Computed values

Calculations on the reaction Al(iPr-amd)Cl2* → AlCl2* + iPr-amd* on Al-terminated Ni2Al3(10-11) (iPr-amd: N,N'-diisopropylacetamidinate) with rev-vdW-DF2 yield an Al-N separation at the saddle point for the dissociating bond of 2.69 angstrom, an imaginary frequency of the transition state (magnitude, rigid slab) of 105 cm-1, a net Bader charge on the adsorbate in the activated complex of -1.75 e and a ΔZPE‡ (forward) of 0.02 eV.